compound, space group, method, volume [Å³ per atom]
Mg2AlGeP, #11, PBEsol, 19.8
Ta3Mg, #123, r2SCAN, 18.6
LaSc2Al3, #123, HSE06, 21.8
Ti4IrRh, #123, PBEsol, 14.9